Simulation summary

ωB97M-V//ωB97X-D3(BJ) run on gaseous AlCl2(NEtMe), name: dichloro(ethylmethylamido)aluminium (remark: not checked against measurements) finished: adiabatic ionization potential = 8.27 eV, adiabatic electron affinity EA_ad = 0.60 eV, VDE of the anion = 1.72 eV
PBE0-D3(BJ)//ωB97X-D3(BJ) run on gaseous GeF3Br, name: bromotrifluorogermane (remark: not checked against measurements) finished: adiabatic ionization potential = 11.68 eV, E(neutral) − E(anion) with both at the neutral equilibrium geometry = 0.55 eV, adiabatic electron affinity EA_ad = 1.92 eV, VDE of the anion = 3.69 eV
r²SCAN-D4//ωB97X-D3(BJ) run on gaseous AlH(iBu), name: hydrido(isobutyl)aluminium finished: adiabatic ionization potential = 6.22 eV
r²SCAN-D4//ωB97X-D3(BJ) run on gaseous SiFClBrI, name: bromochlorofluoroiodosilane finished: adiabatic ionization potential = 9.78 eV
ωB97M-V//ωB97X-D3(BJ) run on gaseous SnMe(NMe2)2, name: bis(dimethylamido)(methyl)tin (remark: not checked against measurements) finished: adiabatic ionization potential = 6.06 eV, E(neutral) − E(anion) with both at the neutral equilibrium geometry = 1.29 eV, adiabatic electron affinity EA_ad = 2.00 eV, VDE of the anion = 2.58 eV
ωB97M-V//ωB97X-D3(BJ) run on gaseous In(NEt2), name: (diethylamido)indium (remark: not checked against measurements) finished: adiabatic ionization potential = 6.74 eV
ωB97M-V//ωB97X-D3(BJ) run on gaseous SeH(OiPr), name: hydrido(isopropoxo)selenium (remark: not checked against measurements; the ion is at best metastable) finished: adiabatic ionization potential = 8.40 eV
PBE0-D3(BJ)//ωB97X-D3(BJ) run on gaseous GeBrI3, name: bromotriiodogermane (remark: not checked against measurements) finished: IE_ad (rearranged cation structure) = 9.10 eV, adiabatic electron affinity EA_ad = 2.68 eV
PBE0-D3(BJ)//ωB97X-D3(BJ) run on gaseous AlCl3(AsH3), name: (arsine)trichloroaluminium (remark: not checked against measurements; DFT may falsely share the charge between the ion's pieces) finished: adiabatic ionisation energy (cation relaxes to weakly associated fragments) = 9.70 eV
r²SCAN-D4//ωB97X-D3(BJ) run on gaseous CHClI2, name: chlorodiiodomethane (remark: not checked against measurements) finished: IE_ad (rearranged cation structure) = 8.96 eV, E(neutral) − E(anion) with both at the neutral equilibrium geometry = 0.85 eV, AEA (anion consists of loosely bound fragments) = 1.77 eV
B2GP-PLYP-D3(BJ)//ωB97X-D3(BJ) run on gaseous IrI, name: iridium monoiodide (remark: not checked against measurements; includes a large, rough spin-orbit shift; the ion may have a lower form) finished: adiabatic ionization potential = 8.51 eV
PBE0-D3(BJ)//ωB97X-D3(BJ) run on gaseous CF2=CH, name: 2,2-difluorovinyl radical (remark: a ground state's spin is unsure) finished: adiabatic ionization potential = 10.10 eV
ωB97M-V//ωB97X-D3(BJ) run on gaseous CF2I2, name: difluorodiiodomethane (remark: not checked against measurements) finished: IE_ad (rearranged cation structure) = 9.53 eV, E(neutral) − E(anion) with both at the neutral equilibrium geometry = 0.63 eV, adiabatic electron affinity EA_ad = 1.68 eV, VDE of the anion = 2.74 eV
B2GP-PLYP-D3(BJ)//ωB97X-D3(BJ) run on gaseous P2, name: diphosphorus (remark: not checked against measurements) finished: adiabatic ionization potential = 10.38 eV, E(neutral) − E(anion) with both at the neutral equilibrium geometry = 0.36 eV, adiabatic electron affinity EA_ad = 0.56 eV, VDE of the anion = 0.58 eV
ωB97M-V//ωB97X-D3(BJ) run on gaseous CHF2CF2, name: 1,1,2,2-tetrafluoroethyl radical finished: adiabatic ionization potential = 8.78 eV, adiabatic electron affinity EA_ad = 1.66 eV
ωB97M-V//ωB97X-D3(BJ) run on gaseous Se, name: selenium atom (remark: not checked against measurements) finished: adiabatic ionization potential = 9.71 eV
B2GP-PLYP-D3(BJ)//ωB97X-D3(BJ) run on gaseous VCp2, name: bis(cyclopentadienyl)vanadium (remark: this method's mean absolute error is over its lab check's limit) finished: adiabatic ionization potential = 6.54 eV
CCSD(T)//ωB97X-D3(BJ) run on gaseous LaMe, name: methyllanthanum (remark: not checked against measurements) finished: adiabatic ionization potential = 5.56 eV, E(neutral) − E(anion) with both at the neutral equilibrium geometry = 0.58 eV, adiabatic electron affinity EA_ad = 0.65 eV, VDE of the anion = 0.73 eV
ωB97M-V//ωB97X-D3(BJ) run on gaseous SiH(SMe2), name: (dimethyl sulfide)hydridosilicon (remark: not checked against measurements) finished: adiabatic ionization potential = 6.14 eV
ωB97M-V//ωB97X-D3(BJ) run on gaseous SiF4, name: silicon tetrafluoride (remark: unsure, as CCSD(T) disagrees) finished: adiabatic ionization potential = 15.12 eV
ωB97M-V//ωB97X-D3(BJ) run on gaseous Rh(NMe2)2, name: bis(dimethylamido)rhodium (remark: not checked against measurements; a ground state's spin is unsure; spin-contaminated) finished: adiabatic ionization potential = 6.77 eV, adiabatic electron affinity EA_ad = 1.06 eV, VDE of the anion = 1.14 eV
r²SCAN-D4//ωB97X-D3(BJ) run on gaseous AlI, name: aluminium monoiodide finished: adiabatic ionization potential = 8.50 eV
CCSD(T)//ωB97X-D3(BJ) run on gaseous GaF2(NH2), name: amidodifluorogallium (remark: not checked against measurements) finished: adiabatic ionization potential = 10.36 eV, adiabatic electron affinity EA_ad = 0.91 eV, VDE of the anion = 2.06 eV
CCSD(T)//ωB97X-D3(BJ) run on gaseous Zn(OEt), name: ethoxozinc (remark: not checked against measurements; the ion is at best metastable) finished: adiabatic ionization potential = 8.10 eV
B2GP-PLYP-D3(BJ)//ωB97X-D3(BJ) run on gaseous Ge(SiH3)2, name: bis(silyl)germanium (remark: not checked against measurements) finished: adiabatic ionization potential = 7.70 eV, E(neutral) − E(anion) with both at the neutral equilibrium geometry = 1.70 eV, adiabatic electron affinity EA_ad = 1.93 eV, VDE of the anion = 2.10 eV
ωB97M-V//ωB97X-D3(BJ) run on gaseous GeFBr, name: bromofluorogermylene (remark: not checked against measurements) finished: adiabatic ionization potential = 10.36 eV, E(neutral) − E(anion) with both at the neutral equilibrium geometry = 0.96 eV, adiabatic electron affinity EA_ad = 1.21 eV, VDE of the anion = 1.41 eV
CCSD(T)//ωB97X-D3(BJ) run on gaseous BMeI2, name: diiodo(methyl)borane (remark: not checked against measurements) finished: IE_ad (rearranged cation structure) = 9.13 eV, E(neutral) − E(anion) with both at the neutral equilibrium geometry = 0.30 eV, adiabatic electron affinity EA_ad = 0.80 eV, VDE of the anion = 1.59 eV
B2GP-PLYP-D3(BJ)//ωB97X-D3(BJ) run on gaseous CH2F, name: fluoromethyl radical finished: adiabatic ionization potential = 9.02 eV, adiabatic electron affinity EA_ad = 0.09 eV
ωB97M-V//ωB97X-D3(BJ) run on gaseous (CH3)3SiOSi(CH3)2OSi(CH2)(CH3)2 (remark: not checked against measurements) finished: IE_ad (rearranged cation structure) = 5.75 eV
B2GP-PLYP-D3(BJ)//ωB97X-D3(BJ) run on gaseous AuF2, name: gold difluoride (remark: not checked against measurements; an electronic state is unsure) finished: adiabatic ionization potential = 12.02 eV, E(neutral) − E(anion) with both at the neutral equilibrium geometry = 4.27 eV
CCSD(T)//ωB97X-D3(BJ) run on gaseous ZnEt2, name: diethylzinc (DEZ) (remark: not checked against measurements) finished: adiabatic ionization potential = 8.22 eV
PBE0-D3(BJ)//ωB97X-D3(BJ) run on gaseous MoClBr4, name: tetrabromochloromolybdenum (remark: not checked against measurements; a ground state's spin is unsure) finished: adiabatic ionization potential = 8.81 eV